zinc-blende Sn0.5Ge0.5, under 0.5 GPa by TM -> N(E) within ~0.2 eV of E_F 0.019 states/eV per atom
Pd2SnZr in Fm-3m by LDA -> N(E) within ~0.2 eV of E_F 0.434 states/eV per atom, average Fermi velocity 4.920 10⁵ m/s
WC-type NbN in P-6m2, +3% shear strain between [11-20] and [1-100] by r²SCAN -> N(E) within ~0.2 eV of E_F 0.080 states/eV per atom, strain energy 5.908 meV per atom, τ 5.916 GPa
TaAs (tantalum monoarsenide) in P-62m by r²SCAN -> N(E) within ~0.2 eV of E_F 0.394 states/eV per atom